Calculated properties

Q: What does r2SCAN with semicore states give for a Zn atom (bonded to 4 O at 1.93 to 2.09 Å) (the lower in coupling of 2 such) in amorphous indium zinc oxide with an atomic In:Zn ratio of 1:2 (quenched sample no. 4, free of defects) (remark: such values missed their lab check; a learned potential made the glass; the sign means little, as η is near 1)?
A: The ⁶⁷Zn C_Q is -22.8 MHz.

Task: estimate the LAK on r2SCAN geometries result for a Zn atom (bonded to 4 O; to 5 O without the defect; 2.27 Å from the defect) at an O vacancy (charge +2; the missing O was bonded to 2 In, 1 Ga and 1 Zn; nearest metals Zn at 2.3 Å, In at 2.5 Å, In at 2.7 Å, Ga at 2.9 Å and In at 3.1 Å) in amorphous In-Ga-Zn-O (In:Ga:Zn = 3:1:1) (remark: such values missed their lab check; a learned potential made the glass).
Answer: ⁶⁷Zn C_Q 19.1 MHz

Q: What does DFT-r2SCAN give for a Zn atom (bonded to 4 O; 3.20 Å from the defect) at an O vacancy (charge +2; the missing O was bonded to 2 Ga and 2 Zn; nearest metals Zn at 2.1 Å, Ga at 2.5 Å, Ga at 2.6 Å, Ga at 2.6 Å and Zn at 2.7 Å) in amorphous gallium zinc oxide with an atomic Ga:Zn ratio of 1:2 (remark: such values missed their lab check; a learned potential made the glass)?
A: The ⁶⁷Zn C_Q is 15.8 MHz and the asymmetry parameter η of the electric field gradient tensor is 0.80.

Task: estimate the HSE06 on r2SCAN geometries result for a Zn atom (bonded to 4 O; to 5 O without the defect; 2.68 Å from the defect) at an O vacancy holding two H (charge 0; as two H on metals; the missing O was bonded to 1 Ga and 3 Zn; nearest metals Ga at 1.6 Å, Zn at 2.1 Å, Zn at 2.2 Å, Zn at 2.7 Å and Zn at 3.4 Å) in amorphous In-Ga-Zn oxide (In:Ga:Zn = 1:3:6) (remark: such values missed their lab check; a learned potential made the glass).
Answer: ⁶⁷Zn C_Q 17.0 MHz

Task: estimate the LAK on r2SCAN geometries result for a Zn atom (bonded to 4 O at 1.92 to 2.03 Å) in amorphous In-Ga-Zn-O (In:Ga:Zn = 5:1:6) (quenched sample no. 5, free of defects) (remark: such values missed their lab check; a learned potential made the glass).
Answer: ⁶⁷Zn C_Q 18.4 MHz

Q: What does r2SCAN with semicore states give for a Zn atom (bonded to 4 O at 1.93 to 2.04 Å) (the higher in coupling of 2 such) in amorphous In-Ga-Zn-O (In:Ga:Zn = 1:2:1) (quenched sample no. 5, free of defects) (remark: such values missed their lab check; a learned potential made the glass)?
A: The ⁶⁷Zn C_Q is 13.7 MHz.

Task: estimate the LAK on r2SCAN geometries result for a Zn atom (bonded to 4 O; 3.94 Å from the defect) at an O vacancy holding one H (charge -1; as H on metal; the missing O was bonded to 1 In, 1 Ga and 1 Zn; nearest metals Ga at 1.5 Å, Zn at 1.9 Å, In at 2.0 Å, Zn at 3.4 Å and Zn at 3.7 Å) in amorphous In-Ga-Zn oxide (In:Ga:Zn = 2:1:2) (remark: such values missed their lab check; a learned potential made the glass; it may ionize in a larger cell; metals trap two of the electrons, and in HSE06 such forms are almost never as stable as charge +1).
Answer: ⁶⁷Zn C_Q -24.4 MHz

Q: What does HSE06 on r2SCAN geometries give for a Zn atom (bonded to 4 O; 2.41 Å from the defect) at an O vacancy with one H 2.4 Å away (charge -1; as H on metal; the missing O was bonded to 1 In, 1 Ga and 2 Zn; the metals nearest to the vacant site are Zn at 1.5 Å, Zn at 1.6 Å, In at 2.0 Å, Ga at 3.0 Å and Ga at 3.6 Å) in amorphous In-Ga-Zn-O (In:Ga:Zn = 1:1:2) (remark: such values missed their lab check; a learned potential made the glass; it may ionize in a larger cell; metals trap two of the electrons, and in HSE06 such forms are almost never as stable as charge +1; includes a lasting rearrangement of the glass)?
A: The ⁶⁷Zn C_Q is -21.0 MHz.